DFT results

1. a-InGaZnO4, reaction In-O + HF → In-F + H-O of one molecule with one In-O bond, at one 2.13 Å bond picked as typical, with the attacked In bonded to 6 O, and the leaving O to 1 Ga and 2 In at angles of 98° and 136° to the bond, before the molecule comes: r2SCAN+rVV10 (remark: a learned potential made the glass) attacked-In Bader charge 1.92 e, AIM charge on the departing oxygen atom -1.29 e
2. a-In2O3, reaction In-O + H2S → In-SH + H-O of one molecule with one In-O bond, representative In–O bond of 2.1 Å, attacked In 5-coordinated by O, leaving O bonded to 4 In at 99°, 106° and 126° to the bond, product state: r2SCAN+rVV10 (remark: a learned potential made the glass; other bonds change too) attacked-In Bader charge 1.83 e, AIM charge on the departing oxygen atom -1.24 e, Bader charge of the molecule-derived S -0.49 e, net Bader charge on the transferring H 0.56 e